Calculated properties

When oxygen vacancy with incorporated chlorine near the interface between amorphous Al2O3 and the amorphous SiO2 beneath it (z = 0.6 Å into amorphous Al2O3, with z = 0 at interface 1) is calculated with DFT (r2SCAN) (remark: one site in one model; a lower structure may be missing; not checked against measurements), the binding energy (positive if bound) relative to a free Cl atom (Fermi level at the VBM of amorphous Al2O3) is 2.00 eV.